DFT results

Sn2ZrSiGe4 (Pm, #6) was studied in DFT (LDA), where its volume equals 25.9 Å³ per atom.